{"compound": "clean (-111) face of HfO2 in the monoclinic phase", "system": "surface Hf atom (bonded to 6 O, and to C of the adsorbate; 1.4 Å below the adsorbate-free surface's top heavy atom) beside intact adsorbed acetylacetone (enol), coverage 0.76 per nm²", "method": "r2SCAN+rVV10", "remark": "at best metastable, as a reacted form is lower", "smallest bond length d(Hf–O) [Å]": 2.08, "maximum bond distance r_max(Hf–O) [Å]": 2.15, "r(Hf_surf–C_ads) [Å]": 2.72}